Simulation summary

Au1 N4 Sr8 (space group R-3m), applied [11-20]–[0001] shear of +3.6% by GGA-PBEsol → density of states within about 0.4 eV of the Fermi energy 0.272 states/eV per atom, strain energy 0.941 meV/atom, shear stress 0.302 GPa
monoclinic In$_{3}$PAs$_{2}$ (space group Cm, monoclinic) by HSE → V/N 27.5 Å3/atom
tetragonal UCoAs$_{2}$ (space group P4/nmm, tetragonal) by MACE-MPA-0 (machine-learned potential) → heat of formation -0.56 eV/atom
monoclinic NbZr$_{2}$Se$_{3}$Te$_{2}$S (space group Cm, monoclinic) by OFR2 → density of states within about 0.2 eV of the Fermi energy 0.424 states/eV per atom
tetragonal SiGe (space group P4$_{3}$22, tetragonal) by RPA@r2SCAN → heat of formation 0.00 eV/atom
rhombohedral Al$_{5}$N$_{3}$PSb (space group R3m, rhombohedral), in the unit cell of Al$_{5}$N$_{3}$PAs by GGA-PBEsol → density of states within about 0.2 eV of the Fermi energy 0.255 states/eV per atom
orthorhombic LaCuZn$_{2}$Si (space group Imm2, orthorhombic), in the unit cell of LaAuZn$_{2}$Si by vdW-DF-cx → density of states within about 0.2 eV of the Fermi energy 0.392 states/eV per atom
LuV2 (space group P6/mmm) by GGA-PBEsol → density of states within about 0.2 eV of the Fermi energy 1.211 states/eV per atom, avg. Fermi velocity v$_{F}$ 2.503 10⁵ m/s, modulus of rigidity (Hill average) 37.08 GPa, VRH Young's modulus 100.4 GPa, C$_{11}$ 181.1 GPa, C$_{12}$ 92.70 GPa